Crystal & Symmetry & System & Theory & Workfunction [eV] \\
\hline
Pt1 Te1 & P4$_2$/mmc & (1 0 1)-oriented surface, 6.8 Å film & PBEsol & 5.02 \\